{"formula": "surface reaction CHCHO_ads → HCO_ads + CH_ads over Rh(211)", "xc": "harmonic transition-state theory on optB88-vdW//rev-vdW-DF2", "remark": "the same calculation in rev-vdW-DF2 missed its lab check on barriers", "log10 of the forward rate constant in s⁻¹ (200 °C)": 3.3, "log10 of the forward rate constant in s⁻¹ (300 °C)": 4.9, "log10 of the forward rate constant in s⁻¹ (400 °C)": 6.1, "log10 of the backward rate constant in s⁻¹ (300 °C, per site at unit coverages)": 2.3}